{"compound": "oxygen vacancy in low-density amorphous InGaZnO4 (4.75 g/cm³)", "system": "O environment 2In + 1Ga, 5-site mean", "method": "HSE06", "remark": "a learned potential made the glass; not checked against measurements; the RPA puts such levels lower in energy", "charge-state transition level (0/2+) under the CBM [eV]": 0.49, "E_c − E_t(+2/0), both charges kept at one site [eV]": 0.49}